{"formula": "CsAgTeCl6", "sg": "P312", "case": "(11-20) surface, 10.4 Å film", "xc": "DFT-PBEsol", "mean distance to the nearest neighbour [Å]": 2.532, "distance between the film's outermost nuclei [Å]": 11.83, "shortest distance between two atoms [Å]": 2.324}